## interstitial O atom close to the interface between SiO2 and Si(001) (model no. 3), 2.4 Å into the amorphous SiO2 from interface 1, bonded to 2 Si at charge 0, bonded to 2 Si at charge -2
hybrid DFT (HSE06) results
remark: one site in one model; the defect moves or rebonds away from this site; its depth differs with its charge; this method missed its lab check
Fermi level above the amorphous SiO2 VBM at which charge states -1 and -2 have equal formation energy: 4.83 eV
separation between the amorphous SiO2 conduction-band edge and the -1/-2 trap level, E_C − E_t: 2.65 eV

## interstitial Zn near the amorphous-SiO2-on-amorphous-InGaZnO4 interface (model 2), 0.7 Å into the amorphous SiO2 from interface 1, bonded to 4 O at charge +2, bonded to 4 O at charge 0
hybrid DFT (HSE06) results
remark: one site in one model; one charge is only metastable; includes a wider rearrangement of the stack; this method missed its lab check
Fermi level above the amorphous SiO2 VBM at which charge states +2 and 0 have equal formation energy: 4.12 eV
separation between the amorphous SiO2 conduction-band edge and the +2/0 trap level, E_C − E_t: 3.35 eV

## O vacancy near the interface of SiO2 on Si0.25Ge0.75(001) at its own lattice constant, 3.1 Å into the amorphous SiO2 from interface 1, at a site bonded to 2 Si
hybrid DFT (HSE06) results
remark: one site in one model; one charge is only metastable; not converged with the cell's size; this method missed its lab check
Fermi level above the amorphous SiO2 VBM at which charge states +2 and 0 have equal formation energy: 2.68 eV
separation between the amorphous SiO2 conduction-band edge and the +2/0 trap level, E_C − E_t: 4.79 eV
defect transition level (+1/0) above E_V of Si0.25Ge0.75: -2.65 eV
distance below the Si0.25Ge0.75 CBM of the Fermi level at which charge states +1 and 0 have equal formation energy: 3.48 eV
Fermi level above the amorphous SiO2 VBM at which charge states +1 and 0 have equal formation energy: 1.71 eV
separation between the amorphous SiO2 conduction-band edge and the +1/0 trap level, E_C − E_t: 5.77 eV

## a Ge vacancy near the interface of SiO2 on Ge(001), 4.9 Å into the Ge from interface 1, at a site bonded to 4 Ge
hybrid DFT (HSE06) results
remark: one site in one model; not converged with the cell's size; this method missed its lab check
Fermi level above the amorphous SiO2 VBM at which charge states -1 and -2 have equal formation energy: 3.67 eV
separation between the amorphous SiO2 conduction-band edge and the -1/-2 trap level, E_C − E_t: 3.80 eV

## interstitial O near the interface of SiO2 on 4H-SiC(11-20), 1.4 Å into the 4H-SiC from interface 1, bonded to 2 Si at charge +2, bonded to 3 Si at charge -2
hybrid DFT (HSE06) results
remark: one site in one model; one charge is only metastable; includes a wider rearrangement of the stack; the defect moves or rebonds away from this site; this method missed its lab check
Fermi level above the amorphous SiO2 VBM at which charge states 0 and -2 have equal formation energy: 5.90 eV
separation between the amorphous SiO2 conduction-band edge and the 0/-2 trap level, E_C − E_t: 1.57 eV
position of the -1/-2 charge transition level relative to the valence-band maximum of 4H-SiC: 3.25 eV
-1/-2 transition level below the CBM of 4H-SiC: -0.12 eV
Fermi level above the amorphous SiO2 VBM at which charge states -1 and -2 have equal formation energy: 5.65 eV
separation between the amorphous SiO2 conduction-band edge and the -1/-2 trap level, E_C − E_t: 1.82 eV